[PBE0-D3(BJ)//ωB97X-D3(BJ)] gaseous VBr2⁺, triplet, cation of: vanadium dibromide (remark: the singlet is spin-contaminated, so the true gap is probably about twice this): ΔE(triplet → singlet) excluding zero-point energy = 0.45 eV
[r²SCAN+rVV10 with HSE06 band edges] tungstenite (tungsten disulfide) in P63/mmc, No. 194, substitutional Ce on the W site (remark: not converged with the cell's size; less sure for a partly filled d or f shell; a lower state may be missing; not checked against measurements): (-1/0) charge transition level above the VBM = 0.34 eV, (-1/0) charge transition level below the CBM = 1.24 eV
[optB88-vdW//rev-vdW-DF2] SiICH2CHCH2* on NiSi(010) (Ni/Si termination, cell with b < a < c) (remark: the same calculation in rev-vdW-DF2 missed its lab check): ΔE_form (ref. CH4(g), SiH4(g), HI(g), H2(g)) = -0.24 eV
[ωB97X-D3(BJ)] transition state of the gas-phase reaction MoOF4 + SiH(NH2)3 → MoH(OSi(NH2)3)F4, singlet path; second reactant: a molecular model of a hydride on nitride; surface modeled: silicon nitride (remark: another of the model's groups binds in the highest saddle, which may lie too low): length of the Si-H bond being cleaved = 1.62 angstrom, Mayer bond index of the breaking Si···H bond = 0.50, interatomic distance R(Mo-H) of the incipient bond = 1.86 angstrom, Mayer bond order of the incipient Mo···H bond = 0.46, interatomic distance R(Si-O) of the incipient bond = 2.00 angstrom, Mayer bond order of the incipient Si···O bond = 0.53
[RPBE on r²SCAN geometries] Mg on Ta's site in amorphous TaN, mean over sites (remark: not checked against measurements; a learned potential made the glass; some hops end in hardly any well; sites were chosen for an easy hop of the host's atom): jump barrier into an adjacent tantalum vacancy = 0.28 eV
[transition-state theory on optB88-vdW//r²SCAN+rVV10] amorphous SiO2 with 4.1 OH per nm², reaction Ru(acac)2(CO)2 → Ru(acac)2(CO)* + CO (Ru(acac)2(CO)2 = bis(acetylacetonato)dicarbonylruthenium) at a full inhibitor layer of bis(dimethylamino)dimethylsilane (bound by SiMe2(NMe2)2 + H* → SiC4H12N* + C2H7N; 2.1 per nm²), less one molecule per cell,, 1.45 nm² cell, gas at 10 Pa (remark: not checked against measurements; an unconfirmed saddle; one patch of a glass that a learned potential made; the reference layer relaxed to a lower form; the slab has a lower form; with estimated vibrations): log10 k_fwd (k_fwd in s⁻¹, adsorbed reactant) at 250 °C = -12.1
[r²SCAN+rVV10//rev-vdW-DF2] Ru–F bond scission of RuF* to Ru* + F* over Ru(0001) (remark: this method puts whole depositions too far uphill): reaction energy relative to isolated adsorbed species, without coadsorbate interactions = 0.65 eV
[r²SCAN+rVV10] 3-atom Pd cluster on single-layer hexagonal BN, unreacted with the surface (remark: this method missed its lab check): energy of the heaped or upright form less the flat-lying form = -0.28 eV
[DFT (r2SCAN)] near-interface Ga vacancy in a pseudomorphic Al0.5Ga0.5N/GaN(0001) heterostructure, 6.0 Å deep in Al0.5Ga0.5N, from interface 2 (N-polar (000-1) GaN against Al0.5Ga0.5N), 4-fold N coordinated (remark: one site in one model; the same calculation in HSE06 missed its lab check): effective correlation energy U_eff at charge state -1 = 0.42 eV
[DFT (r2SCAN)] single H atom inserted into amorphous Pd80Si20, saddle point that sets the percolation threshold energy in one cell, nearby Pd at 1.74, 1.75 and 1.82 Å, not ZPE-corrected (remark: this method missed its lab check on diffusion barriers; for H in metallic glasses such barriers are mostly above the measured ones; a learned potential made the glass): permeation activation energy EP per atom with respect to H2 gas = 0.20 eV, activation energy of the diffusion coefficient = 0.36 eV
[ωB97M-V//ωB97X-D3(BJ)] TaF5(PH3)⁻(g) → TaF4(PH3)(g) + F⁻(g) (remark: not checked against measurements): 0 K dissociation energy = 3.71 eV
[DFT (r2SCAN)] Cu in Fm-3m, Se on Cu's site at the top of the slip by 1/2[1-10] on (110): Q_Bader(Se), site nearest the fault plane = -0.54 e, distance between selenium and its closest atom, for Se on the site nearest the fault plane = 2.393 angstrom, selenium Bader net charge away from the fault (bulk-like site) = -0.53 e, shortest bond length of Se in the bulk-like region away from the fault = 2.589 angstrom, defect relaxation volume away from the fault, in the bulk-like region = 7.5 Å³
[r²SCAN+rVV10] Si0.5Ge0.5(100)-(2×1) at 1 ML H coverage (one H on each dimer atom), gain peak (mostly the antisymmetric N-C stretch of CH3 bonded to N) in the infrared difference spectrum (after less before, reacting groups only, field normal to the surface, 20 cm-1 line width) of the step Si-H* + Hf(NMe2)4 → Si-Hf(NMe2)3* + HNMe2, in-plane cell area of 1.2 nm² (remark: one random arrangement of the alloy; the product may have lower forms): harm. freq. = 1180 cm⁻¹
[PBEsol + non-self-consistent spin-orbit coupling on rescaled r²SCAN geometries] molybdenum phosphide (MoP) in P-6m2, No. 187, suspended (0001)-oriented film, 0.8 nm in thickness,, 5 atomic layers thick, Mo-terminated top and bottom, top side covered with 5.5 ordered O adatoms per nm², current in the [1-100] direction at 300 K (remark: not checked against measurements; for the clean film: functionals differ widely on its moments): G_bal/G_bal,clean along the same crystal direction = 0.648
[r²SCAN ΔSCF on r²SCAN+rVV10 geometries] bare CoSi2(111), ending in a Si-Co-Si trilayer, C atom (in C8H24N4Ta; bonded to 3 H and N; one of 8 alike) of reacted Ta(NMe2)5 (split into C8H24N4Ta (on Co and Si) and C2H6N (on Si)), coverage 0.91 per nm² (remark: its lab check passed, but had no case like this; other products may be lower): Fermi-referenced C 1s XPS binding energy calibrated to a single measured peak = 285.35 eV
[r²SCAN with semicore states] non-crystalline In–Ga–Zn oxide with [In]:[Ga]:[Zn] = 1:1:4, Zn atom (bonded to 4 O at 1.94 to 2.14 Å), quenched structure 2, no defects (remark: such values missed their lab check; a learned potential made the glass): nuclear quadrupole coupling constant C_Q of ⁶⁷Zn = 35.4 MHz
[transition-state theory on r²SCAN+rVV10] amorphous Al2O3 with 7.2 OH per nm², carrying the product of Ru(dmbd)(CO)3 → Ru(dmbd)(CO)2* + CO, H2 adsorbed, 1.11 nm² cell, gas at 10 Pa (remark: not checked against measurements; one patch of a glass that a learned potential made; the slab has a lower form): lg θeq for molecular adsorption at 250 °C, with no reactions considered = -7.2
[DFT (LDA)] 4-layer stack of MoSi2N4 in AbBcBbA BcCaCcB AbBcBbA BcCaCcB stacking, stacking written from the bottom layer up, anion sites capitalized (remark: not checked against measurements): vertical distance between the adjacent surface atomic planes of layers 1 and 2, counted from the bottom = 2.998 angstrom, vertical distance between the adjacent surface atomic planes of layers 2 and 3, counted from the bottom = 2.995 angstrom, vertical distance between the adjacent surface atomic planes of layers 3 and 4, counted from the bottom = 2.998 angstrom
[r²SCAN+rVV10] tetragonal (P42/nmc) HfO2 with Nb on 12.5% of the cation sites and N on 6.25% of the anion sites, stress-free, one quasi-random Hf28Nb4O60N4 cell (remark: not checked against measurements; the tetragonal cell is distorted, and is tetragonal only on average): mean high-frequency relative permittivity = 5.13
[PW6B95-D3(BJ)//ωB97X-D3(BJ)] the gas-phase abstraction Ru(cymene)(tmm) + OH → Ru(cyclo[C(C(CH3)2)CHCHC(CH3)CHCH])(tmm) + H2O, cymene: p-cymene, tmm: trimethylenemethane (remark: the same calculation in ωB97M-V missed its lab check on transition metals' reaction enthalpies): enthalpy of reaction at 298 K = -132.6 kJ mol⁻¹
[r²SCAN+rVV10] a-Si3N4, reaction Si-N + H2 → Si-H + H-N of one molecule with one Si-N bond, for one representative 1.74 Å Si–N bond, attacked Si coordinated by 4 N, leaving N by 3 Si, at 93° and 145° to the breaking bond (remark: barely checked against measurements; a learned potential made the glass; other bonds change too; probably about 0.2 eV too low, to judge by coupled cluster on molecules; the attacked bond doesn't fully break): TS energy (relative to the isolated molecule and bare glass) = 2.42 eV, Ea (from the molecule's lowest state next to the bond) = 1.16 eV
[scalar-relativistic MP2] neutral Ne atom interacting with a neutral Rb atom in vacuum, lowest electronic state found, relative to the separated-atom limit (remark: not checked against measurements): two-body interaction energy at 1.8 Å separation = 3.851 eV, two-body interaction energy at 2 Å separation = 1.794 eV, two-body interaction energy at 2.2 Å separation = 0.843 eV, two-body interaction energy at 2.4 Å separation = 0.413 eV, two-body interaction energy at 2.6 Å separation = 0.219 eV, two-body interaction energy at 2.8 Å separation = 0.131 eV
[a mean-field microkinetic model on rev-vdW-DF2 (worse than guessing on published processes)] thermal ALD of rhodium on the (111) surface of rhodium by sequential exposure to [Rh(η5-C5H4Et)(η4-1,3-cyclohexadiene)] and O2, doses: 10 Pa for 2 s then 100 Pa for 10 s, with 5 s purges, chd: 1,3-cyclohexadiene (remark: this model missed its lab check; the model has no sink for the precursor's carbon, so any that stays limits growth; rests on which adsorbates are assumed to crowd each other; the precursor may go on decomposing, so the real window may end far lower; the film may be impure): lower limit of the ALD temperature window (scanned from 50 to 400 °C) = 175 °C
[B3LYP-D4/C-PCM with no outer waters] aqueous [In(C6H5N3)(H2O)5]³⁺, octahedral, singlet, ligand bound by 1 ring N, protonated at ring N; ligand, in any protonation state: benzotriazole: O-H bond distance (most positive H) = 0.974 angstrom, E_ZPE = 613.0 kJ mol⁻¹, number of atoms directly bonded to the indium atom = 6
[DFT (r2SCAN)] tantalum (Ta) in Im-3m, No. 229, suspended (110)-oriented film, 0.23 nm in thickness,, 1 monolayer, 300 K, transport along [001] (remark: not checked against measurements): conductance per unit width in the ballistic limit (Fermi energy shifted by -0.2 eV) = 8.35 G₀/nm, conductance per unit width in the ballistic limit (Fermi energy shifted by -0.1 eV) = 8.15 G₀/nm, conductance per unit width in the ballistic limit (Fermi energy shifted by +0.1 eV) = 8.02 G₀/nm, conductance per unit width in the ballistic limit (Fermi energy shifted by +0.2 eV) = 8.02 G₀/nm
[B2GP-PLYP-D3(BJ)//ωB97X-D3(BJ)] gas-phase dissociative electron attachment e⁻ + SnH3(OMe) → SnH3 + OCH3⁻ (remark: not checked against measurements): 0 K thermochemical threshold energy = 1.81 eV
[r²SCAN+rVV10 + transition-state theory with a kT/h prefactor] trivalent germanium bonded to three other Ge atoms near the Ge(001)/GeO2 interface (nitrided GeO2), 0.9 Å into the Ge from interface 2, total charge 0, reaction: Ge• + H2 → Ge-H + H (remark: one path at one site in one model; the released atom ends up bonded, not free; not checked against measurements): common logarithm of the forward rate coefficient in s⁻¹, with zero-point correction, at 125 °C = -5.7, common logarithm of the forward rate coefficient in s⁻¹, with zero-point correction, at 400 °C = 2.2, decadic logarithm of the ZPVE-corrected rate constant of the reverse reaction in s⁻¹ at 125 °C = 5.8, decadic logarithm of the ZPVE-corrected rate constant of the reverse reaction in s⁻¹ at 400 °C = 8.9
[r²SCAN on r²SCAN+rVV10 geometries] bare MgO(100) surface, C atom (bonded to H and 2 C; one of 5 alike) of intact adsorbed aniline, adsorbed at an areal density of 0.71/nm²: atoms-in-molecules (AIM) charge on C in the ground state = 0.04 e, q_Bader(C) with the core hole (hole charge included) = -1.28 e, ΔN_Bader of the adsorbate (core-hole state minus ground state, overestimates charge transfer) = 0.12, range of initial-state C 1s core-level shifts among like atoms (max − min) = 0.29 eV
[HSE06 on r²SCAN+rVV10 geometries] substrate-free ZrO2 film with a thickness of 6 cation layers, cut parallel to the (001) plane of the polar Pca21 crystal, polar axis c, in-plane lattice relaxed, with areas as cut, with 1 × (OH⁻ added on the positive face and H⁺ added on the negative face) per 27 Å² cell (remark: not checked against measurements; sensitive to the arrangement of H; the k-mesh can miss a band edge): ionisation energy of the positively polarised face = 7.20 eV, ionisation energy I of the surface with negative bound charge = 7.14 eV, χ (P⁺ surface) = 2.30 eV, electron affinity of the negative polar surface = 2.25 eV, computed energy gap (counting any surface states) = 4.89 eV
[r²SCAN-D4//ωB97X-D3(BJ)] the gas-phase dissociative ionization e⁻ + CHClBr → CHCl⁺ + Br + 2 e⁻ (remark: not checked against measurements): 0 K thermochemical threshold energy = 12.23 eV
[RPBE on r²SCAN+rVV10 geometries] single Pb atom on free-standing graphene with a six-atom vacancy (one ring removed) whose 6 edge atoms are substituted by O (remark: the same calculation in r2SCAN+rVV10 missed its lab check): E_sheet + E_free atom − E_sheet+atom at the most stable site = 0.06 eV, energy of the most strongly bound site measured from the adatom state on the pristine sheet = -0.09 eV
[r²SCAN+rVV10] perovskite SrTiO3 with 2 Sr replaced by Ca in a supercell of 8 formula units, one quasi-random cell, stress-free, space group Pmm2 (remark: not checked against measurements): maximum deviation of oxygen from its ideal crystallographic position = 0.32 angstrom